We ran transition-state theory on rev-vdW-DF2//r²SCAN+rVV10 on the reaction MoCl5 → MoCl4* + Cl* at a full inhibitor layer of methanesulfonic acid (bound by MeSO3H → CH3SO3* + ½ H2; 5.6 per nm²), less one molecule per cell, on clean (100)-oriented TiN surface (1.78 nm² cell, gas at 10 Pa) (remark: not checked against measurements; each molecule is taken to wait as the bound ion; from a constrained structure, not a true saddle; the adsorbed precursor is ionized, so this holds only at about one per cell; the product can fall back, so it assumes a further step that takes 1 s; with estimated vibrations) and found that its log10 of the net rate per site in s⁻¹, ignoring competing reactions (250 °C) is -3.9, its log10 of the net rate per site in s⁻¹, ignoring competing reactions (400 °C) is -6.3 and its log10 of the net rate per site in s⁻¹, ignoring competing reactions (550 °C) is -7.9.
When the reaction Zr(NMe2)4 → Zr(NMe2)3* + NMe2* (Zr(NMe2)4 = tetrakis(dimethylamido)zirconium) at a full inhibitor layer of butanethiol (bound by BuSH → C4H9S* + ½ H2; 6.1 per nm²), less one molecule per cell, on pristine W(110) (1.48 nm² cell, gas at 10 Pa) is calculated with transition-state theory on r²SCAN+rVV10 (remark: not checked against measurements; a surface atom is drawn up, over an unknown barrier; from a constrained structure, not a true saddle; the final products' energy is unknown; the reference layer relaxed to a lower form; with estimated vibrations), the log10 of the net rate per site in s⁻¹, ignoring competing reactions (150 °C) is -63.7, the log10 of the net rate per site in s⁻¹, ignoring competing reactions (250 °C) is -52.8 and the log10 of the net rate per site in s⁻¹, ignoring competing reactions (350 °C) is -45.3.
We ran transition-state theory on r²SCAN+rVV10 on the reaction C3H4F3S* → C3H3F3 + S* + H* at a full inhibitor layer of CF3C2H4SH (bound by CF3C2H4SH + OH* → C3H4SF3* + H2O; 3.3 per nm²) on amorphous HfO<sub>2</sub> with 6.7 OH/nm² (1.19 nm² cell) (remark: this method missed its lab check on layers' densities and losses; one patch of a glass that a learned potential made; the loss may only thin the layer; with estimated vibrations) and found that its log10 of the net rate per site in s⁻¹, ignoring competing reactions (150 °C) is -8.3, its log10 of the net rate per site in s⁻¹, ignoring competing reactions (250 °C) is -4.3, its log10 of the net rate per site in s⁻¹, ignoring competing reactions (350 °C) is -1.6 and its log10 of the net rate per site in s⁻¹, ignoring competing reactions (450 °C) is 0.4.
When the reaction Ru(tmm)(CO)3 → Ru(tmm)(CO)2* + CO* (Ru(tmm)(CO)3 = tricarbonyl(trimethylenemethane)ruthenium) at a full inhibitor layer of p-toluidine (bound by toluidine → C7H8N* + ½ H2; 4.0 per nm²), less one molecule per cell, on bare Cu(111) (1.48 nm² cell, gas at 10 Pa) is calculated with transition-state theory on r²SCAN+rVV10 (remark: not checked against measurements; from a constrained structure, not a true saddle; the inhibitors move aside, over an unknown barrier; the product can fall back, so it assumes a further step that takes 1 s; the top may be a constrained point on the way into the layer; with estimated vibrations), the log10 of the net rate per site in s⁻¹, ignoring competing reactions (150 °C) is -4.0, the log10 of the net rate per site in s⁻¹, ignoring competing reactions (250 °C) is -5.7 and the log10 of the net rate per site in s⁻¹, ignoring competing reactions (350 °C) is -6.9.
When the reaction Si(OH)(OtBu)3 → C12H27O4Si* + H* (by O-H scission, and then H2O leaves to the gas; Si(OH)(OtBu)3 = tris(tert-butoxy)(hydroxy)silane) at a full inhibitor layer of (dimethylamino)trimethylsilane (bound by SiMe3(NMe2) + H* → SiC3H9* + C2H7N; 2.8 per nm²) on amorphous SiO<sub>2</sub> with 4.1 OH/nm² (1.45 nm² cell, gas at 10 Pa) is calculated with transition-state theory on ωB97M-V//r²SCAN+rVV10 (remark: not checked against measurements; a higher saddle may lie on the way; an unconfirmed saddle; one patch of a glass that a learned potential made; the slab has a lower form; with estimated vibrations), the log10 of the net rate per site in s⁻¹, ignoring competing reactions (150 °C) is -24.0, the log10 of the net rate per site in s⁻¹, ignoring competing reactions (250 °C) is -20.2 and the log10 of the net rate per site in s⁻¹, ignoring competing reactions (350 °C) is -17.6.
We ran transition-state theory on rev-vdW-DF2//r²SCAN+rVV10 on the reaction Ru(EtCp)2 → Ru(EtCp)* + EtCp* (Ru(EtCp)2 = bis(ethylcyclopentadienyl)ruthenium) on pristine Ru(10-10) (0.92 nm² cell, gas at 10 Pa) (remark: this method missed its lab check on sticking probabilities; a higher saddle may lie on the way; crowded by its periodic images; its electronic state is in doubt; r2SCAN+rVV10's magnetism here may be an artefact; the adsorbed molecule has a nearly broken bond; the product can fall back, so it assumes a further step that takes 1 s; the saddle may be that of another motion; with estimated vibrations) and found that its log10 of the net rate per site in s⁻¹, ignoring competing reactions (150 °C) is 1.6, its log10 of the net rate per site in s⁻¹, ignoring competing reactions (250 °C) is 1.3, its log10 of the net rate per site in s⁻¹, ignoring competing reactions (350 °C) is 1.1 and its log10 of the net rate per site in s⁻¹, ignoring competing reactions (450 °C) is 1.0.